Computed values

NbRu2Ti (1 1 0) [Fm-3m, No. 225], 6.6 Å thick film / PBEsol / vacuum work function 4.6 eV
SnBiSbS4 [R3m, No. 160], isolated sheet, 1 monolayer / PBE0@PBE (remark: doubtful) / E_vac − E_VBM 6.4 eV
Na4SiGeO6 [Cm, No. 8] / PBE0@PBE / theoretical bandgap 5.9 eV
In2NAs [R3m], neutral In vacancy (3-fold site), 52-atom cell / r2SCAN / mean density of states in a window of roughly ±0.4 eV centred on EF 0.175 states/eV per atom
ε-Lu2S3 / rVV10 (remark: doubtful) / average electron effective mass 0.93 m0
InGaSeTe [R3m], sheet, 2 layers / rev-vdW-DF2 (remark: doubtful: the cell isn't fully relaxed) / energy of cleavage 0.3 J m-2
PtCu2 (0 0 1) [I4/mmm, No. 139], 19.6 Å thick film / MEAM (force field) / surface formation energy 1.2 J m-2
SnSi5 [Imm2], (010) surface, 11.9 Å film, hydrogen-capped / PBEsol / theoretical bandgap 0.5 eV
B2 TaW / r2SCAN / mean density of states in a window of roughly ±0.2 eV centred on EF 0.725 states/eV per atom / average vF 6.794 10⁵ m/s
Pd2IrNiSi8 [P2/m, No. 10] / r2SCAN / mean density of states in a window of roughly ±0.4 eV centred on EF 0.214 states/eV per atom
Nb2Se3S, isolated sheet / PBE (remark: doubtful: it includes the strain energy of another functional's geometry) / mixing enthalpy ΔH_mix with respect to NbS2 and NbSe2 in the same 2D structure -4.904 meV/atom
GeBi2Te4 [R-3m, No. 166] / rev-vdW-DF2 / theoretical direct band gap 0.514 eV [measured: band gap 0.2 eV (0 K)]
CsAuSe [Cmcm, No. 63], neutral native Cs interstitial, periodic cell with 24 atoms / r2SCAN / theoretical largest Eg near the Fermi energy 1.710 eV / theoretical E_gap (HOMO-LUMO) 0.000 eV
LaAgOS (1 0 0) [P4/nmm, No. 129], 16.4 Å thick film / r2SCAN / conduction band minimum below the vacuum level 2.7 eV
baddeleyite-type TiO2 [P21/c], (001) surface, 5.0 Å film / MACE-MPA-0+D3(BJ) (machine-learned potential) (remark: doubtful: the cells may differ in a second way, such as a distortion that only some of them made, so their differences needn't come from the stated change) / surface formation energy 0.9 J m-2 [measured: TiO2 (rutile, P42/mnm): mean surface energy 2.2 J/m² (anhydrous surface)]
Ca2Ir2S5O [Amm2, No. 38] / PBE (remark: doubtful: the gap is so narrow that the bands may be inverted) / hole effective mass (harmonic mean over directions) 1.891 m0